Simulation summary

With DFT-r2SCAN, we obtain for PtRhO2 in R-3m (remark: metallic, and in good metals electrons carry most of the heat) a bulk-to-shear modulus ratio of 3.19, a longitudinal elastic wave velocity (vl) of 5.27 km/s, a shear wave velocity of 2.48 km/s, a Debye sound velocity vD of 2.79 km/s, a Debye temperature TD of 364 K and a minimum lattice thermal conductivity of 1.1 W/m-K. With DFT-r2SCAN, we obtain for Zr2Pt2InBi in I-42d an average QTAIM atomic volume of Zr of 15.4 Å^3, an average QTAIM atomic volume of Pt of 27.3 Å^3, an average QTAIM atomic volume of In of 21.4 Å^3 and an average QTAIM atomic volume of Bi of 27.1 Å^3. With r2SCAN+rVV10, we obtain for C3H3NOS2 in P21/c a C11 of 26.3 GPa, a C12 of 12.8 GPa, a C13 of 10.7 GPa, a C22 of 18.0 GPa, a C23 of 9.5 GPa and a C33 of 16.2 GPa. With r2SCAN+U, we obtain for o-LuMnO3 a C44 of 71.4 GPa, a C55 of 80.4 GPa and a C66 of 101 GPa. With r2SCAN shifted to the HSE06 gap, we obtain for Mg2Al3TiS8 in R-3m a calculated E_onset − Eg of 0.26 eV, a direct-transition absorption onset at α = 10 × 10⁴ cm⁻¹ of 2.96 eV, a direct absorption coefficient at 589 nm of 0.00 per μm and a η_max of an ideal 0.5 μm thick solar cell (direct transitions only) of 9.3 %. With r2SCAN+U shifted to the HSE06 gap, we obtain for Sr2ScUO6 in P21/c a long-wavelength refractive index of 1.98, an electronic contribution to the dielectric constant of 3.91, a n at 589 nm of 2.02, a long-wavelength birefringence of 0.012, a birefringence Δn at 589 nm of 0.013 and a constringence of 37. With r2SCAN+U, we obtain for Li3V2(HPO4)2(PO4)2 in P1 an atomic volume of 10.2 Å^3/atom. With DFT-r2SCAN, we obtain for Hf6Sn2B in P-62m a number of electrons in occupied 5d states per Hf atom of 3.0, a normalized first moment of the occupied Hf 5d projected density of states about EF of -1.71 eV, a number of electrons in occupied 2p states per B atom of 2.6, a normalized first moment of the occupied B 2p projected density of states about EF of -2.55 eV, a number of electrons in occupied 5s states per Sn atom of 1.2 and a normalized first moment of the occupied Sn 5s projected density of states about EF of -8.09 eV. With DFT-r2SCAN, we obtain for UFe4Al8 in I4/mmm a number of electrons in occupied 6d states per U atom of 3.2, a normalized first moment of the occupied U 6d projected density of states about EF of -2.93 eV, a number of electrons in occupied 5f states per U atom of 2.9, a normalized first moment of the occupied U 5f projected density of states about EF of -0.59 eV, a number of electrons in occupied 3d states per Fe atom of 6.9 and a normalized first moment of the occupied Fe 3d projected density of states about EF of -2.26 eV. Calculations on PrPdIn in P-62m with DFT-r2SCAN yield a CIE L* of 77, a CIELAB a* of -3, a yellowness (b*) of 6 and a C* value in CIELAB color space of 6. Calculations on MgIrIn4 in Pmma with DFT-r2SCAN yield a reflectivity at 450 nm of 63 %, a reflectivity at 550 nm of 62 %, a reflectivity at 633 nm of 61 % and a reflectivity at 650 nm of 61 %. Calculations on AcNiRuO6 in P312 with r2SCAN+U yield an abs(CQ) for O of 4.90 MHz and a highest O NQR frequency of 1.32 MHz.